DFT results

La–Ge co-doped polar o-phase Hf0.5Zr0.5O2 (Pca2_1) with La on 6.25% and Ge on 3.12% of cation sites, compensated by vacancies on 1.56% of O sites, fully relaxed, single Zr15Hf14La2GeO63 SQS | r2SCAN+rVV10 | ECN(La) 6.9 | mean bond length of lanthanum atoms 2.391 Å | ECN(Hf) 6.5 | mean bond length of hafnium atoms 2.127 Å | ECN(Zr) 6.6 | mean bond length of zirconium atoms 2.145 Å
polar orthorhombic Hf0.5Zr0.5O2 (space group 29) with cation-site La at 6.25% and compensating O vacancies on 1.56% of the O sublattice, (001) film, -1% biaxial strain, one Hf15Zr15La2O63 SQS | r2SCAN+rVV10 | ECN(La) 6.5 | mean bond length of lanthanum atoms 2.387 Å | ECN(Hf) 6.7 | mean bond length of hafnium atoms 2.126 Å | ECN(Zr) 6.6 | mean bond length of zirconium atoms 2.134 Å